| formula | symmetry | functional | Sr-projected mean phonon frequency [cm⁻¹] | Ga-projected mean phonon frequency [cm⁻¹] | O-projected mean phonon frequency [cm⁻¹] |
|---|---|---|---|---|---|
| Sr2Ga2O5 | Pbca | DFT (r2SCAN) | 139 | 250 | 418 |